{"compound": "Au12Ag6Sb", "space_group": "R-3", "method": "r²SCAN", "Au–Au nearest-neighbor distance [Å]": 2.77, "shortest Ag–Au distance [Å]": 2.78, "shortest Au–Sb distance [Å]": 2.87}
{"compound": "chalcopyrite BeSnAs2", "space_group": "I-42d", "method": "r²SCAN", "shortest Be–As distance [Å]": 2.28, "shortest Sn–As distance [Å]": 2.62}
{"compound": "TiK2O3", "space_group": "Cmcm", "method": "r²SCAN", "shortest Ti–O distance [Å]": 1.76, "shortest K–O distance [Å]": 2.70}
{"compound": "thorianite (ThO2)", "method": "r²SCAN", "shortest Th–O distance [Å]": 2.43}
{"compound": "Mg5TeSe4", "space_group": "P3m1", "method": "r2SCAN+rVV10", "shortest Mg–Se distance [Å]": 2.57, "shortest Mg–Te distance [Å]": 2.71}
{"compound": "CuPr2BaO5", "space_group": "P4/mbm", "method": "r²SCAN", "shortest Cu–O distance [Å]": 1.93, "shortest Pr–O distance [Å]": 2.37, "shortest Ba–O distance [Å]": 2.92}
{"compound": "NbYN2", "space_group": "P6_3/mmc", "method": "r²SCAN", "shortest Nb–N distance [Å]": 2.26, "shortest Y–N distance [Å]": 2.35}
{"compound": "ReTe2", "space_group": "P-1", "method": "r2SCAN+rVV10", "shortest Re–Te distance [Å]": 2.59}
{"compound": "BiSr4O7", "space_group": "P2_1", "method": "r²SCAN", "shortest Bi–O distance [Å]": 2.07, "shortest Sr–O distance [Å]": 2.35}
{"compound": "CdMgTe2", "space_group": "Pm", "method": "r2SCAN+rVV10", "shortest Mg–Te distance [Å]": 2.77, "shortest Cd–Te distance [Å]": 2.80}
{"compound": "RhBiTeO6", "space_group": "P-31c", "method": "r²SCAN", "shortest Te–O distance [Å]": 1.95, "shortest Rh–O distance [Å]": 2.03, "shortest Bi–O distance [Å]": 2.37}
{"compound": "Mo2WSe4S2", "space_group": "P3m1", "method": "r2SCAN+rVV10", "shortest W–S distance [Å]": 2.43, "shortest Mo–Se distance [Å]": 2.52}